Calculations on a surface Hf atom (bonded to 6 O, and to F of the adsorbate; 1.6 Å below the adsorbate-free surface's top heavy atom; one of 2 alike) beside intact adsorbed SiF4 on hydroxylated monoclinic HfO2(-111), with 2.3 terminal OH and 2.3 bridging OH per nm² (coverage 0.76 per nm²) with PBEsol ΔSCF on r2SCAN+rVV10 geometries (remark: its lab check passed, but had no case like this; less sure for a transition metal in a compound) yield a core-level Hf 4f7/2 binding-energy shift (relative to the substrate's own line) of 0.31 eV.

With PBEsol ΔSCF on r2SCAN+rVV10 geometries, we obtain for a surface Ga atom (bonded to 3 O, and to N of the adsorbate; 1.8 Å below the adsorbate-free surface's top heavy atom) beside reacted Ta(NMe2)5 (split into C8H24N4Ta (on Ga and O) and C2H6N (on Ga)) on bare amorphous InGaZnO4 (coverage 0.86 per nm²) (remark: its lab check passed, but had no case like this; one small patch, and a learned potential made the glass; other products may be lower) a core-level Ga 2p3/2 binding-energy shift (relative to the substrate's own line) of -0.28 eV.

With scalar-relativistic CCSD(T), we obtain for the O–Mn pair (neutral atoms, isolated) (vs. E_cm, classical scattering on the repulsive part of V(r), lowest state found) (remark: not checked against measurements) a momentum-transfer cross section (at 100 eV) of 1.96 Å², a momentum-transfer cross section (at 300 eV) of 1.16 Å², a momentum-transfer cross section (at 1000 eV) of 0.583 Å² and a momentum-transfer cross section (at 3000 eV) of 0.247 Å².

Calculations on germanium diffusing interstitially in cubic yttrium(III) oxide (path: the lowest for long-range travel, charge +4) with HSE06 (remark: not checked against measurements) yield a lowest principal value of the saddle's elastic dipole less the ground state's orientation average (positive if it expands the crystal) of -17.0 eV, a middle principal value of the saddle's elastic dipole less the ground state's orientation average (positive if it expands the crystal) of -5.1 eV and a highest principal value of the saddle's elastic dipole less the ground state's orientation average (positive if it expands the crystal) of 3.6 eV.

Calculations on the reaction Ru(tmm)(CO)3 → C7H5O3Ru* + H* (by C-H scission; Ru(tmm)(CO)3 = tricarbonyl(trimethylenemethane)ruthenium) at a full inhibitor layer of butanethiol (bound by BuSH → C4H9S* + ½ H2; 5.9 per nm²) on bare (110) face of molybdenum (1.54 nm² of surface per supercell) with r2SCAN+rVV10 (remark: not checked against measurements; from a constrained structure, not a true saddle; the inhibitors move aside, over an unknown barrier) yield a transition-state energy (relative to the separated reactants) of 3.45 eV, an activation barrier (from the adsorbed state) of 3.83 eV and a shift of the transition-state energy by the inhibitor (inhibited less uninhibited surface, each at its best site) of 8.64 eV.

With LDA, we obtain for a rutile (101) TiO2/SiO2 SL (2/2 periodicity in cation planes, lattice fixed at its zero-stress parameters, space group P21/c, directions as in ideal rutile, single domain at T = 0 K) (remark: the same calculation in r2SCAN+rVV10 missed its lab check; undoped rutile TiO2 comes out much too soft) a permittivity between fields of ±1 MV/cm (normal to the layers) of 22.2, a polarization induced by 1 MV/cm (normal to the layers) of 1.87 μC/cm² and an energy density stored at 1 MV/cm (normal to the layers) of 0.94 J/cm³.

With r2SCAN+rVV10, we obtain for wurtzite AlN with B on 4.17% of the cation sites and Gd on 4.17% of the cation sites (stress-free, one quasi-random Al44B2Gd2N48 cell, single domain) (remark: this method missed its lab check) a piezoelectric constant d33 of 5.5 pm/V, a piezoelectric constant d31 of -2.3 pm/V, a piezoelectric constant d15 of -2.9 pm/V and a piezoelectric constant d33,f of a clamped film (along c) of 4.09 pm/V.

Calculations on a C atom (in C7H8OSi; bonded to 3 H and O) of the adsorbed product of the step O-H* + O-SiPh(OMe)2* → (O)2SiPh(OMe)* + MeOH (earlier: SiPh(OMe)3 binds at O-H and loses OMe as MeOH) on amorphous SiO2 with 4.1 OH groups/nm² (areal coverage of 0.69 per square nanometer) with r2SCAN ΔSCF on r2SCAN+rVV10 geometries (remark: its lab check passed, but had no case like this; one small patch, and a learned potential made the glass; the surface is metastable, as it has a lower form; the product may have lower forms) yield a core-level C 1s binding energy (from the vacuum level of the adsorbate-free surface, calibrated to one measured line) of 292.32 eV.

Calculations on Ga on In's site next to N on O's site in bixbyite In2O3 in Ia-3 (charge -1, C1 symmetry, local vibrational mode: the only one) with r2SCAN (remark: its lab check passed, but had no case like this) yield a harmonic wavenumber of 695 cm-1 and a harmonic wavenumber (¹⁵N in place of ¹⁴N at the defect's N) of 677 cm-1.

Calculations on an O atom (neighbours Ga at 1.90 Å (which has 3 O), In at 2.14 Å (5 O), In at 2.23 Å (6 O), In at 2.49 Å (6 O); 2.81 Å from the defect) at an O vacancy (charge +1; the missing O was bonded to 2 In and 1 Ga; nearest metals Ga at 2.0 Å, In at 2.3 Å, In at 2.4 Å, Ga at 2.9 Å and In at 3.5 Å) in In-Ga-O in the amorphous phase (In:Ga at. ratio 3:1) with HSE06 on r2SCAN geometries (remark: a learned potential made the glass; it may ionize in a larger cell; this form is never the stable one in HSE06) yield a net s spin on the atom (in its PAW sphere) of 0.008 electrons and a net p spin on the atom (in its PAW sphere) of 0.027 electrons.

With rev-vdW-DF2, we obtain for loss of one Br atom from adsorbed SiBr2CH3 to the surface, forming SiBrCH3* and Br*, on Si-terminated TiSi2 (C54) (111) a Si-Br distance in the transition state (breaking bond) of 3.09 Å, a magnitude of the transition state's imaginary frequency (rigid slab) of 24 cm-1, a net Bader charge on the adsorbate in the transition state of -0.63 e and a zero-point correction to the forward barrier of -0.01 eV.

With ωB97M(2)//PBE0-D3(BJ), we obtain for the gas-phase reaction B(OEt)3 → B(OH)(OEt)2 + C2H4 (remark: not checked against measurements) an activation enthalpy at 298 K (one step) of 274.7 kJ/mol.

Calculations on W_Sc at the (111) SISF in cubic scandium trialuminide in Pm-3m (1/3[-1-12] translation across the fault plane) with RPBE on r2SCAN geometries (remark: not checked against measurements; the reference site may not be converged) yield a segregation energy (on the site nearest the fault plane, negative if bound) of -0.182 eV and a segregation energy (on the lowest site near the fault, negative if bound) of -0.182 eV.

With HISS + transition-state theory with a kT/h prefactor, we obtain for near-interface trivalent silicon (two N back bonds, one O back bond), Si2N2O on Si(001) (3.4 Å into the amorphous Si2N2O from interface 2, total charge 0, reaction: Si-H + NH3 → Si-NH2 + H2) (remark: one path at one site in one model; the bonds that change differ from those named; not checked against measurements) a log10 of the zero-point-corrected forward rate per second (at 125 °C) of -18.4, a log10 of the zero-point-corrected forward rate per second (at 400 °C) of -5.4, a log10 of the zero-point-corrected reverse rate per second (at 125 °C) of -1.5 and a log10 of the zero-point-corrected reverse rate per second (at 400 °C) of 4.6.

With PBEsol ΔSCF on r2SCAN+rVV10 geometries, we obtain for a C atom (bonded to 3 F and C) of intact adsorbed CF3COOH on clean RuAl(110) (areal coverage of 1.00 per square nanometer) (remark: not checked against measurements) a core-level C 1s binding-energy shift (relative to C bonded to 3 F and C in gaseous CF3COOH, after adding the adsorbate-free surface's work function) of -2.58 eV.

With r2SCAN+rVV10, we obtain for the reaction O(surface) + F2(g) → 2 F(surface) + 1/2 O2(g) on fluorinated α-Al2O3(0001), with 15.3 bridging F per nm², after replacing 2.9 O per nm² by 2 F each (1.37 nm² cell) (remark: not checked against measurements; a rebuilt layer, which a real surface needn't reach) a mean reaction energy (from zero up to this coverage) of -3.73 eV.

With LDA, we obtain for polar orthorhombic ZrO2 (space group 29) with cation-site Mg at 3.12% and compensating O vacancies on 1.56% of the O sublattice (mechanically free, single Zr31MgO63 SQS, monodomain, long axis as 1, polarization as 3, sign of P taken from the fluorite reference) (remark: not checked against measurements) an elastic constant C11 of 380 GPa, an elastic constant C22 of 382 GPa, an elastic constant C33 of 375 GPa, an elastic constant C23 of 132 GPa, an elastic constant C13 of 125 GPa and an elastic constant C12 of 158 GPa.

With r2SCAN, we obtain for P on O's site in β-Ga2O3 in C2/m (in its lowest form at each charge) (remark: its two charges lie on unlike sites or axes; not checked against measurements) a transition level above valence band (+1/-1) of 2.24 eV, a pressure coefficient of the transition level's height above the valence band (+1/-1) of -1 meV/GPa and a pressure coefficient of the transition level's depth below the conduction band (+1/-1) of 46 meV/GPa.

With r2SCAN, we obtain for the (101)[010] symmetric tilt grain boundary in θ-CuAl2 (remark: not checked against measurements; a lower structure may exist) a work of separation to the crystal's plain, relaxed faces of 2.22 J/m².

Calculations on a Ge_{Si} center in orthorhombic titanium monosilicide in Pnma with RPBE (remark: not checked against measurements) yield a formation energy relative to that of Ge's most stable site (extreme Ti-rich limit, where a native defect costs no energy) of 0.00 eV, a formation energy relative to that of Ge's most stable site (extreme Si-rich limit, where a native defect costs no energy) of 0.30 eV and a formation energy relative to that of Ge's most stable site (chemical potentials midway between their two extremes) of 0.00 eV.

With optB88-vdW//r2SCAN+rVV10, we obtain for an inhibitor layer of 1,2,4-triazole (bound by triazole → C2H3N3*) on bare (110) face of tungsten (1.48 nm² of surface per supercell) (remark: r2SCAN+rVV10 missed its lab check on layers' densities and losses; sensitive to the site) a saturation coverage (until sites run out or further molecules gain over 2.5 eV less than the first) of 3.4 molecules per nm².

With rev-vdW-DF2, we obtain for the reaction TaH2(Cp)* → TaH2* + (Cp)* on Si-terminated TaSi2(10-12) (remark: this method puts whole depositions too far uphill; the surface itself rearranges) a reaction energy (each species adsorbed separately) of 1.97 eV.

With ωB97M-V/SMD//B3LYP-D4, we obtain for the transition state in the aqueous cleavage of the Si-Si bond of SiH3-SiH3 (a cluster model of silicon) by HF with HCl (3 further explicit waters, etchant at 1 mol/L, its parts already together, direct path with no adduct; at this point: Si-F forms, Si-Si breaks and 2 H transfers) a Si-Si Wiberg bond order (bond to the leaving group) of 0.61, an intrinsic atomic orbital charge on the central Si of 0.77 e, an intrinsic atomic orbital charge on the leaving Si of 0.10 e and a Si-F Wiberg bond order (forming bond) of 0.37.

Calculations on a Fe_{i} center in 4H-carborundum (spin-polarized, total moment 0 μB at charge state +2 and 1 μB at charge state +1, not the lowest-energy structure but a metastable one at charge state +1) with HISS (remark: a lower electronic state was found) yield a mass-weighted displacement ΔQ between the charge states (+2/+1) of 0.84 amu^½ Å and a largest displacement of an atom between the charge states (+2/+1) of 0.07 Å.